LDA gives CoGa2Se4 (I-42m, No. 121) (+1.5% equibiaxial strain in (001), other strain components zero) a magnetic moment of 0.0 Bohr magnetons per atom.